Computed values

formula, symmetry, system, theory, electron effective mass m* [mₑ]
theta-Al2O3, C2/m, under 7.5 GPa, optB88-vdW, 0.40